Computed values

crystal	case	theory	remark	nuclear quadrupole coupling constant C_Q of ⁶⁷Zn [MHz]	asymmetry η_Q of the quadrupole coupling tensor
a-InGaZnO4 cooled at a rate of 3 × 10¹² K/s	Zn atom (bonded to 5 O; 3.11 Å from the defect) at interstitial H (charge -1; as H on metal; nearest metals In at 1.9 Å, In at 2.0 Å, Ga at 2.7 Å, Ga at 2.8 Å and Zn at 3.0 Å)	r2SCAN	such values missed their lab check; a learned potential made the glass; usually not the lowest form at this charge; the sign means little, as η is near 1	19.0	1